Calculated properties

Formula, System, Method, Remark, Longitudinal Cartesian force constant between the bonded atoms [eV/Å²]
"InGaZnO₄ (amorphous, surface OH: 6.9 nm⁻²)", "band of the symmetric Zn-O stretch of O bonded to Al and two Zn (mixed with the Zn-O stretch of OH bonded to two Zn; In-O stretch of OH bonded to Al and In; one mode per cell) at the reacting site after the step O-AlCl2* + H2O → O-AlCl(OH)* + HCl (earlier: AlCl3 monomer binds at O-H and loses Cl as HCl), lateral cell size 1.2 nm²", r2SCAN+rVV10, "one small patch, and a learned potential made the glass; noisy force constants; the product may have lower forms", 7.9